the gas-phase dissociative ionization e⁻ + MoO2Cl(OiPr) → MoO2(OiPr) + Cl⁺ + 2 e⁻; B2GP-PLYP-D3(BJ)//ωB97X-D3(BJ) (remark: not checked against measurements); 0 K thermochemical limit for the reaction: 17.34 eV
electron-induced loss of a singly charged fluorine cation from gas-phase PtOF2 leaving neutral PtOF and 2 free electrons; B2GP-PLYP-D3(BJ)//ωB97X-D3(BJ) (remark: not checked against measurements; a ground state's spin is unsure); 0 K thermochemical limit for the reaction: 19.94 eV